First-principles data

Task: estimate the r2SCAN result for a Ga atom (bonded to 4 O; to 5 O without the defect; 2.14 Å from the defect) at an O vacancy (charge +2; the missing O was bonded to 1 Ga and 3 Zn; nearest metals Ga at 2.1 Å, Zn at 2.2 Å, Zn at 2.3 Å, Zn at 2.7 Å and Zn at 3.2 Å) in amorphous InGaZnO_x (In/Ga/Zn molar ratio 2/1/2) (remark: not checked against measurements; a learned potential made the glass; includes a lasting rearrangement of the glass; without the cell's charged background, about 0.2 eV higher per unit of positive charge; with the core hole its sign may differ).
Answer: initial-state Ga 1s binding-energy shift (relative to its element's mean in the defect-free film) 0.28 eV and initial-state Ga 1s binding-energy shift (relative to the same atom without the defect) 0.53 eV

Task: estimate the G0W0@r²SCAN + r²SCAN+rVV10 relaxation energies result for Ir on Ge's site in α-GeTe in R3m (remark: spin-orbit coupling matters here, and is left out; less sure for a partly filled d or f shell; not converged with the cell's size; not checked against measurements).
Answer: transition level above valence band (+1/-3) 0.36 eV

Task: estimate the r2SCAN result for an O atom (bonded to 3 Ga; 2.89 Å from the defect) (the higher in coupling of 2 such) at an O vacancy (charge 0; the missing O was bonded to 4 Ga; nearest metals Ga at 1.4 Å, Ga at 2.0 Å, Ga at 2.1 Å, Ga at 2.2 Å and Ga at 3.4 Å) in amorphous Ga2O3 (a-Ga2O3) (remark: such values missed their lab check; a learned potential made the glass).
Answer: quadrupole coupling C_Q of ¹⁷O 5.69 MHz and field-gradient asymmetry η 0.62

Task: estimate the RPBE at r²SCAN's lattice result for the antimony–carbon complex (Sb_Si–C_i) in diamond cubic Si (charge -1, Cs symmetry, local vibrational mode: the 2nd highest of 3).
Answer: harmonic wavenumber (64-site cell, one k-point) 813 cm-1

Task: estimate the r2SCAN result for the Σ21(541)[-111] STGB in fcc Ir (remark: not checked against measurements; the work of separation may be too high; may not be converged).
Answer: work of separation 4.41 J/m²

Task: estimate the RPBE on r²SCAN geometries result for ruthenium incorporated on the nitrogen sublattice in TiN in No. 225 (chemical-potential range limited by precipitation of the pure elements or by vacancies forming spontaneously, without other compounds as competing phases) (remark: not checked against measurements).
Answer: solution energy (Ti-rich, Ru from bulk Ru) 5.28 eV and solution energy (N-rich, Ru from bulk Ru) 7.04 eV

Task: estimate the B2GP-PLYP-D3(BJ)//ωB97X-D3(BJ) result for the gas-phase ion-pair formation e⁻ + HNsBu2 → CH3CHNHCH(CH3)CH2CH3⁺ + C2H5⁻ + e⁻ (parent molecule: di-sec-butylamine) (remark: not checked against measurements).
Answer: thermochemical threshold energy at 0 K 8.59 eV

Task: estimate the transition-state theory on r²SCAN+rVV10 result for HfCl4 adsorbed on a full inhibitor layer of iodoethane (bound by EtI → C2H5* + I*; 1.7 per nm²), less one molecule per cell, on amorphous HfO2 surface with an OH density of 6.7 nm⁻² (supercell area of 1.19 nm²) (remark: not checked against measurements; one patch of a glass that a learned potential made; with estimated vibrations).
Answer: Arrhenius activation energy of molecular desorption (250 °C) 2.49 eV, log10 of the prefactor of molecular desorption in s⁻¹ (250 °C) 18.1, log10 of the rate constant of molecular desorption in s⁻¹ (150 °C) -11.6, log10 of the rate constant of molecular desorption in s⁻¹ (250 °C) -5.9 and log10 of the rate constant of molecular desorption in s⁻¹ (350 °C) -2.1